Formula & Case & Theory & Remark & Result \\
\hline
amorphous mixed oxide of indium, gallium and zinc in the atomic proportions 1:1:2 & Zn atom (neighbours O at 1.91, 1.97, 1.98 and 2.06 Å; nearest metal Zn at 2.89 Å), defect-free quenched configuration #7 & r2SCAN ΔSCF & not checked against measurements; a learned potential made the glass & core-level Zn 2p binding-energy shift (relative to its element's mean in the defect-free film) -0.38 eV \\
ZnTe & V$_{\mathrm{Zn}}$ defect, μ$_{tot}$(q = -1) = 1 μB, μ$_{tot}$(q = -2) = 0 μB & HISS & such values missed their lab check & effective phonon energy (charge -1, along the -1/-2 configuration coordinate) 9 meV; relaxation energy (charge -2, from the geometry of charge -1) 0.27 eV; Huang Rhys factor (charge -2, from the geometry of charge -1) 23; effective phonon energy (charge -2, along the -1/-2 configuration coordinate) 11 meV; emission width at 0 K (electron capture at charge -1) 0.14 eV \\
diamond (C) & Fe$_{\mathrm{C}}$ defect, charge +1, spin 1/2, about D2d symmetry, nucleus: Fe with 4 C at 1.75 Å, part of the defect and with the most spin & HSE06 & transition-metal guests' couplings missed their lab check; the orbital term is left out, and may be large & principal ⁵⁷Fe hyperfine value (smallest in size) -21.4 MHz; principal ⁵⁷Fe hyperfine value (middle in size) -21.4 MHz; principal ⁵⁷Fe hyperfine value (largest in size) 42.4 MHz; core-polarization part of the isotropic ⁵⁷Fe hyperfine coupling -39.5 MHz \\
ZnSe (F-43m) with Li replacing 1.56% of the Zn atoms (3.4×10²⁰ cm⁻³) & periodic neutral impurities, r2SCAN lattice of the undoped host & r2SCAN & not checked against measurements & change from spin-orbit coupling in the Fermi level's depth in the band (undoped host with as many holes in rigid bands) 0.066 eV \\